Simulation summary

HSE06 run on Ag2SnTe3 in Fdd2, no. 43, Pb replacing Ag (site 1 of 3), 1 of 8 replaced finished: theoretical ε(lowest unoccupied) − ε(highest occupied) = 0.000 eV
r²SCAN+D3(BJ)-ATM run on 2H-molybdenum(IV) selenide in P63/mmc, no. 194, Ru replacing Mo, 1 of 8 replaced finished: theoretical ε(lowest unoccupied) − ε(highest occupied) = 0.000 eV